First-principles data

famatinite-type In₃GaAs₄ (space group I4̄2m, No. 121), uniaxial [001] strain of +1.5%; r2SCAN meta-GGA; mean transverse strain ε_trans: -0.503 %
2H-ScCuO₂, uniaxial [0001] strain of +0.75%; HSE06 hybrid DFT; mean transverse strain ε_trans: -0.235 %
Al6 In1 P7 (space group R3m, No. 160), uniaxial [112̄0] strain of +2%; HSE06 hybrid DFT; mean transverse strain ε_trans: -0.507 %
Ba3NiNb2O9 (space group P-3m1), -0.75% uniaxial strain along [11-20]; r2SCAN meta-GGA; mean transverse strain ε_trans: 0.193 %
Al1 Nb1 O6 Sr2 (space group P4/mmm, No. 123), uniaxial [001] strain of -2%; HSE06 hybrid DFT; mean transverse strain ε_trans: 0.471 %
Cu2CrSe4 (space group I-42m), +1% uniaxial strain along [001]; r2SCAN+rVV10; mean transverse strain ε_trans: -0.138 %
Hf1 S3 Se3 Zr2 (space group R3, No. 146), uniaxial [112̄0] strain of -1.5%; r2SCAN+D3(BJ); mean transverse strain ε_trans: 0.293 %
hexagonal LiO, uniaxial [11̄00] strain of +1.5%; HSE06 hybrid DFT; mean transverse strain ε_trans: -0.285 %
laitakarite (Bi₄Se₃), uniaxial [112̄0] strain of -1.2%; r2SCAN+D3(BJ); mean transverse strain ε_trans: 0.478 %
C1 Ga2 Mo2 (space group P6₃/mmc, No. 194), uniaxial [0001] strain of -0.8%; r2SCAN meta-GGA; mean transverse strain ε_trans: 0.266 %
CoCuAl2 (space group I4/mmm), +1% uniaxial strain along [110]; r2SCAN meta-GGA; mean transverse strain ε_trans: -0.375 %
TaSn2Pt2Se10 (space group P-3m1), -0.8% uniaxial strain along [1-100]; r2SCAN+D3(BJ); mean transverse strain ε_trans: 0.317 %
C1 Mo2 N3 Nb2 (space group P3m1, No. 156), uniaxial [0001] strain of -2.4%; r2SCAN meta-GGA; mean transverse strain ε_trans: 0.701 %
tetragonal Nb₄N₃, uniaxial [110] strain of +1.5%; r2SCAN meta-GGA; mean transverse strain ε_trans: -0.407 %
C40 CrSi₂ (space group P6₂22, No. 180), uniaxial [0001] strain of +0.5%; r2SCAN meta-GGA; mean transverse strain ε_trans: -0.107 %
In4 Se8 Sn1 (space group R3m, No. 160), uniaxial [11̄00] strain of -1.5%; r2SCAN meta-GGA; mean transverse strain ε_trans: 0.572 %
hcp Fe (space group P63/mmc), +1% uniaxial strain along [1-100]; r2SCAN meta-GGA; mean transverse strain ε_trans: -0.218 %
Ag1 Co4 Ti5 (space group P4/mmm, No. 123), uniaxial [110] strain of +1.5%; DFT (PBEsol); mean transverse strain ε_trans: -0.562 %
rhombohedral BiAlO₃ (space group R3c, No. 161), uniaxial [112̄0] strain of -2.4%; HSE06 hybrid DFT; mean transverse strain ε_trans: 0.860 %
Ba2AgAu4Sb3 (space group P-4m2), +1.5% uniaxial strain along [110]; r2SCAN meta-GGA; mean transverse strain ε_trans: -0.566 %
Fe3 Mn1 Ni12 (space group P4/mmm, No. 123), uniaxial [110] strain of +0.5%; DFT (PBEsol); mean transverse strain ε_trans: -0.135 %
Co2 Ge1 Nb2 Si1 (space group P4̄m2, No. 115), uniaxial [001] strain of +1.2%; HSE06 hybrid DFT; mean transverse strain ε_trans: -0.305 %
O3 S1 Zn4 (space group I4̄2m, No. 121), uniaxial [110] strain of +1.6%; HSE06 hybrid DFT; mean transverse strain ε_trans: -0.541 %
hexagonal Sb₂Te (space group P3̄m1, No. 164), uniaxial [112̄0] strain of -1.5%; r2SCAN+D3(BJ); mean transverse strain ε_trans: 0.617 %